{"formula": "K2AgMnBr6", "sg": "C2/m, no. 12", "case": "spins alternating (010) planes", "xc": "r2SCAN meta-GGA", "volume [Å³ per atom]": 30.1}